Simulation summary

RPBE//rev-vdW-DF2 predicts that the reaction Al(Cp)* → Al* + (Cp)* on Al-terminated θ-CuAl2(001) precovered with 10.9 Al per nm² (1.46 nm² cell) has an E$_{TS}$ relative to the gas-phase reactant of -0.30 eV.
rev-vdW-DF2 gives the reaction Ir(MeCp)(chd)* → Ir(cyclo[CH2CHCHCHCHCH])(MeCp)* + H* on Ir(111) precovered with 1.2 (MeCp) per nm² (1.61 nm² cell, chd: 1,3-cyclohexadiene) (remark: this method missed its lab check on clean surfaces' barriers; any barrier to entering the layer is left out) an E$_{TS}$ relative to the gas-phase reactant of -0.37 eV.
rev-vdW-DF2 gives the reaction Ru(cod)(CO)3* → Ru(cod)(CO)2* + CO* on Ru(0001) (cod: 1,5-cyclooctadiene) (remark: this method missed its lab check; the saddle is mainly another motion than the bond's breaking) an E$_{TS}$ relative to the gas-phase reactant of -4.05 eV.
RPBE//rev-vdW-DF2 predicts that the reaction HCOOH* → COOH* + H* on Mo(110) precovered with 10.7 F per nm² (1.12 nm² cell) (remark: the layer has a lower arrangement that the search missed; the barrier may be too high, as the path starts above the reactants' lowest state; the layer rearranges into a higher form than its reference, and a lower one may exist; any barrier to entering the layer is left out) has an E$_{TS}$ relative to the gas-phase reactant of 0.05 eV.
rev-vdW-DF2 predicts that the reaction Ni(acac)2* → Ni(acac)* + acac* on Al/Ni-terminated NiAl(110) precovered with 2.4 CH3 per nm² (1.64 nm² cell, acac: acetylacetonate) (remark: this method missed its lab check on clean surfaces' barriers; any barrier to entering the layer is left out; only an estimate, as no saddle converged) has an E$_{TS}$ relative to the gas-phase reactant of -1.28 eV.
r2SCAN+rVV10//rev-vdW-DF2 predicts that the decomposition of surface-bound RhCl(CO)$_{2}$ to surface-bound Rh(CO)$_{2}$ and Cl on Rh(111) with 23.8 coadsorbed B atoms per nm² (supercell area of 1.01 nm²) (remark: the same calculation in rev-vdW-DF2 missed its lab check on clean surfaces' barriers; the layer has a lower arrangement that the search missed; the barrier may be too high, as the path starts above the reactants' lowest state; the saddle has no imaginary mode on a rigid slab; the surface itself rearranges; the layer rearranges into a lower form than its reference; the slab's lower magnetic state isn't used) has an E$_{TS}$ relative to the gas-phase reactant of -3.90 eV and a transition-state destabilisation relative to the clean surface, both energies referenced to the gas (positive = less stable) of -0.02 eV.
RPBE//rev-vdW-DF2 predicts that the reaction cyclo[CH2CH2CH2CH2CH2CH2]* → cyclo[CH2CH2CH2CH2CH2CH]* + H* on Si-terminated C54-TiSi2(111) has an E$_{TS}$ relative to the gas-phase reactant of 1.96 eV.
RPBE//rev-vdW-DF2 predicts that the reaction CH3CH2CH2CH3* → CH3CH2CH2CH2* + H* on Al-terminated Al3Ti(110) has an E$_{TS}$ relative to the gas-phase reactant of 2.03 eV.